{"compound": "triclinic Zn₂P₄O₁₂·8H₂O", "space_group": "P-1, no. 2", "method": "hybrid DFT (HSE06)", "calculated E_g [eV]": 6.97}
{"compound": "Y5ScN6", "space_group": "C2/m", "method": "hybrid DFT (HSE06)", "calculated E_g [eV]": 1.07}
{"compound": "orthorhombic AmCmZr₂O₇", "space_group": "Imma, no. 74", "method": "DFT (r2SCAN)", "calculated E_g [eV]": 0.75}
{"compound": "Sc3Rh7As4", "space_group": "C2/m", "method": "DFT (r2SCAN)", "calculated E_g [eV]": 0.00}
{"compound": "hexagonal Li₃Zn₂Sn₄", "space_group": "P6₃/mmc, no. 194", "method": "DFT (r2SCAN)", "calculated E_g [eV]": 0.00}
{"compound": "monoclinic As₂S₃", "space_group": "C2/m, no. 12", "method": "GW (G0W0@r2SCAN)", "calculated E_g [eV]": 1.42, "observed": "As2S3 (amorphous, glass): band gap 2.5 eV"}
{"compound": "K2NaMnCl6", "space_group": "I4/m", "method": "hybrid DFT (HSE06)", "calculated E_g [eV]": 1.82}
{"compound": "La3Pd8Cu", "space_group": "R3m", "method": "DFT (r2SCAN)", "calculated E_g [eV]": 0.00}
{"compound": "tetragonal Ac₂NHTe", "space_group": "I-4m2, no. 119", "method": "hybrid DFT (HSE06)", "calculated E_g [eV]": 1.47}
{"compound": "monoclinic Tl₂LaCeSe₄", "space_group": "P2/m, no. 10", "method": "r2SCAN+rVV10", "calculated E_g [eV]": 0.91}
{"compound": "triclinic NaScBr₃", "space_group": "P-1, no. 2", "method": "hybrid DFT (HSE06)", "calculated E_g [eV]": 1.15}
{"compound": "weberite Na₂CuInF₇", "method": "hybrid DFT (HSE06)", "calculated E_g [eV]": 4.74}